Computed values

compound; space group; case; method; 3rd-order/2nd-order force ratio in percent for thermal displacements with classical statistics; four-phonon percentage of the total scattering rate of heat-carrying phonons; wave-like tunneling share of κ_L in percent
AlHfIrMg; F-43m; temperature: 600 K; r²SCAN; 16; 8; 4
La4N2SeTe2; C2/m; temperature: 300 K; r²SCAN+rVV10; 15; 7; 4